DFT results

Compound, Case, Theory, Remark, Base-10 logarithm of the ratio of the uptake rate on hydroxylated SiGe to that on SiO2 at 150 °C, Base-10 logarithm of the ratio of the uptake rate on hydroxylated SiGe to that on SiO2 at 250 °C, Base-10 logarithm of the ratio of the uptake rate on hydroxylated SiGe to that on SiO2 at 350 °C
"Si0.5Ge0.5(100), with OH on each dimer's Si and H on its Ge, on alternate sides of the row versus amorphous SiO2 with 4.1 OH per nm²", "initial uptake of HfCl4 with no inhibitor, precursor partial pressure 10 Pa", transition-state theory on HSE06-D3(BJ)//r2SCAN+rVV10 (no better than guessing on published processes), "r2SCAN+rVV10 missed its lab check on sticking probabilities; first steps on ideal surfaces, not a film's selectivity; one patch of a glass that a learned potential made; the slab has a lower form; this approach missed its lab check on selectivity", 0.0, 0.0, -0.1